{"formula": "Hf2Se", "sg": "P6_3/mmc", "xc": "DFT (r2SCAN)", "incompressibility [GPa]": 124}
{"formula": "1L-PtSSe/1L-MoSi2N4", "xc": "r2SCAN+rVV10 with HSE06 band edges", "conduction band offset of PtSSe with respect to MoSi2N4 [eV]": -0.284}
{"formula": "BaMg2P2 (10-11) [P-3m1]/ZnTe (100) [F-43m] stack", "xc": "r2SCAN+rVV10", "work of interfacial separation [J/m2]": 0.846, "shortest nearest-neighbor distance across the interface [Å]": 2.36, "interface dipole [eV]": -1.44}
{"formula": "film of RbNdO2 (0001) [R-3m] on Cu2CdSiSe4 (110) [Pmn2_1]", "xc": "r2SCAN+rVV10 with HSE06 band edges", "remark": "4f levels left out", "valence band offset of RbNdO2 with respect to Cu2CdSiSe4 [eV]": 1.25, "conduction band offset of RbNdO2 with respect to Cu2CdSiSe4 [eV]": 4.46}
{"formula": "film of CaHBr (001) [P4/nmm] on Si (100) [Fd-3m]", "xc": "r2SCAN+rVV10 with HSE06 band edges", "valence band offset of CaHBr with respect to Si [eV]": -1.71, "conduction band offset of CaHBr with respect to Si [eV]": 2.33}
{"formula": "Rh2P (111) [Fm-3m] deposited on SrGa2Te4 (010) [Cccm]", "xc": "r2SCAN+rVV10 with HSE06 band edges", "remark": "this method failed a lab check: a barrier's change between two metals on one substrate", "n-type barrier height [eV]": 0.0271, "p-type barrier height [eV]": 0.820}
{"formula": "WS2 (0001) [P6_3/mmc]/Be2C (111) [Fm-3m] stack, lattice match 2", "xc": "r2SCAN+rVV10", "work of interfacial separation [J/m2]": 0.437, "shortest nearest-neighbor distance across the interface [Å]": 2.83, "interface dipole [eV]": 0.768}
{"formula": "PtSn (10-10) [P6_3/mmc]/La2O2Se (01-11) [P-3m1] stack", "xc": "r2SCAN+rVV10", "remark": "this method failed a lab check: work of separation", "work of interfacial separation [J/m2]": 0.683}
{"formula": "P-6m2 NbN(10-11) on Pnma Sr2Sn(001)", "xc": "r2SCAN+rVV10", "remark": "this method failed a lab check: work of separation", "work of interfacial separation [J/m2]": 1.57}
{"formula": "W (110) in contact with polar orthorhombic hafnia-structured HfO2 (110)", "xc": "r2SCAN+rVV10", "remark": "this method failed a lab check: a work of adhesion's change between two substrates", "work of separation (WoS) [J/m2]": 2.00, "adhesion work (no more than twice the surface energy of the metal) [J/m2]": 2.00, "contact angle θ [degrees]": 119}
{"formula": "AgTaF6 (102) [P4_2/mcm]/SiO2 (01-11) [P3_221] stack", "xc": "r2SCAN+rVV10", "work of interfacial separation [J/m2]": 0.590, "shortest nearest-neighbor distance across the interface [Å]": 1.59, "interface dipole [eV]": 0.197}
{"formula": "Fm-3m Al(110) on R-3m NaInSe2(10-14)", "xc": "r2SCAN+rVV10", "remark": "this method failed a lab check: work of separation", "work of interfacial separation [J/m2]": 0.729}